According to r2SCAN meta-GGA, GaRhS (Pmn21) ([010] axis strained uniaxially by -2%) (remark: without LO-TO splitting) has an ω_max(Γ) of 406 cm^-1.
According to HISS, AuCa2Zn2 (Immm) has a lowest Γ-point phonon frequency excluding acoustic modes (imaginary reported as negative) of 58.85 cm^-1.
According to r2SCAN meta-GGA, AgInSe5Zn3 (P1) (in the AgZn3InS5 lattice) (remark: without LO-TO splitting) has an ω_max(Γ) of 291 cm^-1.
According to r2SCAN+SOC, Ag3As2AuCsRb (Cm) has a directionally averaged hole effective mass (harmonic mean) of 0.363 m0.